When inward diffusion of H at the Co/Si-terminated CoSi2(110) surface (the most weakly bound atom of an adsorbed layer of 9.9 H atoms/nm² (8 per cell), with the others left on the surface, from its most stable site on the surface to that up to 2.15 Å deep, no tunneling) is calculated with BEEF-vdW + harmonic transition-state theory on rescaled rev-vdW-DF2 geometries and vibrations (remark: not checked against measurements; metastable, as a structure with another adatom moved lies lower; rough, as the saddle is mainly a motion of other atoms; the saddle leads to a state with another adatom moved), the log₁₀ k (T = 200 °C, k in s⁻¹) is -1.0, the log₁₀ k (T = 300 °C, k in s⁻¹) is 1.5 and the log₁₀ k (T = 400 °C, k in s⁻¹) is 3.2.
When an N atom (bonded to 2 H and C, and to Si of the surface; donating 2 H bonds to Cl) of intact adsorbed aniline on dimerized (100) surface of Si<sub>0.5</sub>Ge<sub>0.5</sub> with (2×1) periodicity and one chlorine atom adsorbed on each dimer atom (0.82 nm⁻² coverage) is calculated with r2SCAN+rVV10 (remark: one random arrangement of the alloy), the bond length d(N-H) is 1.03 Å, the bond length d(N-C) is 1.46 Å, the adsorbate–surface N–Si bond length is 1.99 Å, the H···Cl length of the shortest donated hydrogen bond is 2.27 Å and the height above the topmost non-hydrogen atom of the adsorbate-free surface is 0.0 Å.
We ran r2SCAN+rVV10//rev-vdW-DF2 on Ti(C6H6)2 adsorbed on Si/Ti-terminated C54-TiSi2(131) (axes a < b < c) (remark: the same calculation in rev-vdW-DF2 missed its lab check) and found that its adsorption energy E<sub>ads</sub> (negative = bound) is -1.49 eV and its energy of formation from Ti(s), CH<sub>4</sub>(g) and H<sub>2</sub>(g) is 12.83 eV.
When subsurface interstitial C under the Al-terminated Al3Ta(110) surface (1.4 C atoms/nm², most stable site up to 2.15 Å deep) is calculated with BEEF-vdW on rescaled rev-vdW-DF2 geometries (remark: the same calculation in rev-vdW-DF2 missed its lab check on pure metals), the E<sub>abs</sub> (C reference: CH<sub>4</sub>(g) − 2 H<sub>2</sub>(g), exothermic if < 0) is 2.16 eV and the relative energy vs. surface C is -0.60 eV.
We ran PBEsol on r2SCAN+rVV10 geometries on a short-circuited IrAl/PbZr<sub>0.5</sub>Ti<sub>0.5</sub>O<sub>3</sub>/IrAl (001) heterostructure with Ir-terminated IrAl and with PbZr<sub>0.5</sub>Ti<sub>0.5</sub>O<sub>3</sub> in the tetragonal P4mm phase (17 cation planes thick, ending in (Zr,Ti)O2, ordered alloy, CsCl-type IrAl strained to fit the film, abrupt single-domain model) (remark: not checked against measurements; the electrode is strained by up to 5.7%; sensitive to the k-mesh; carriers spilled into the film in r2SCAN+rVV10, so barriers and fields reflect a pinned band edge, not the interface) and found that its out-of-plane internal field E<sub>int</sub> in the film (positive if parallel to the polarization) is -3.5 MV/cm.
When Si<sub>2</sub>H<sub>6</sub>* → SiH<sub>3</sub>SiH<sub>2</sub>* + H* on Co/Si-terminated CoSi(100) with 3.4 preadsorbed CH<sub>2</sub>CHCH<sub>2</sub> per nm² (in-plane cell area 1.17 nm²) is calculated with harmonic transition-state theory on r2SCAN+rVV10//rev-vdW-DF2 (remark: the same calculation in rev-vdW-DF2 missed its lab check on clean surfaces' barriers; the layer rearranges into a higher form than its reference, and a lower one may exist; an adsorbed state may be short-lived; it may split as it lands; the slab's lower magnetic state isn't used), the log10(k<sub>f</sub>/s⁻¹) at 200 °C is 12.6, the log10(k<sub>f</sub>/s⁻¹) at 300 °C is 12.7 and the log10(k<sub>f</sub>/s⁻¹) at 400 °C is 12.8.
We ran r2SCAN meta-GGA on interstitial molecular O<sub>2</sub> in amorphous In-Ga-Zn-O with In:Ga:Zn of 3:1:2 (remark: a learned potential made the glass; not checked against measurements, and a related check on crystals missed) and found that its SD of ε(0/-1) over sites next to voids is 0.33 eV.
We ran r2SCAN+rVV10 on rev-vdW-DF2 geometries on an ordered monolayer of the amine C8H19N (R-NH2 → RNH2*, R = octyl) on bare Pd(111) (4.36 molecules per nm², 2 per cell) (remark: this kind of calculation missed its lab check; r2SCAN+rVV10's magnetism here may be an artefact; such changes were mostly too negative) and found that its work function shift ΔΦ on coating is -2.93 eV.